{"formula": "Rb5CuBiAs", "sg": "R3m", "xc": "r²SCAN", "hole effective mass m_h* harmonically averaged over directions [m_0]": 1.260}
{"formula": "Cu2MnHfS4", "sg": "I-42m", "case": "+1% biaxial strain in the (010) plane", "xc": "HSE", "volume per atom [A^3/atom]": 21.0}